Computed values

With LDA, we obtain for a nanosheet of ZrTe2 (P-3m1) (number of layers: 5) a work function φ of 5.10 eV.